Simulation summary

formula, symmetry, method, result
Y-Fe-Ga compound Y₈FeGa₂, "C2/m, monoclinic", r2SCAN, mean spins with what they induce (Fe) 1.97 μB
CuZn2Cl6, C2/c, r2SCAN+U+rVV10, mean spins with what they induce (Cu) 1 μB
RbIrWO₆ (rubidium iridium tungsten oxide), "Imma, orthorhombic", r2SCAN, mean spins with what they induce (Ir) 1.63 μB
infinite-layer NdNiO₂, -, r2SCAN, mean spins with what they induce (Ni) 0.97 μB
VBO₃, "P2₁/m, monoclinic", r2SCAN+U, mean spins with what they induce (V) 2 μB
CrHfNbO₆ (chromium hafnium niobium oxide), "P4₂nm, tetragonal", r2SCAN+U, mean spins with what they induce (Cr) 3 μB
NiIn(BO₃)₂, "P1̄, triclinic", r2SCAN+U, mean spins with what they induce (Ni) 1 μB
CaZnMn(AsO₄)₂(OH)·H₂O, "P1, triclinic", r2SCAN+U, mean spins with what they induce (Mn) 4 μB